| compound | space group | theory | near-Fermi-level density of states (DOS, window half-width ≈ 0.4 eV) [states/eV per atom] | spin polarisation of the electronic states near the Fermi level [%] | maximum local spin moment [Bohr magnetons] | observed |
|---|---|---|---|---|---|---|
| MnZn | Pm-3m, cubic | DFT (LDA) | 0.607 | -48.98 | 2.772 | Mn0.50Zn0.50 (alloy, β1, CsCl type, Pm-3m): ordered moment 3.4 μB (for Mn, canted, total Mn moment, neutron diffraction) |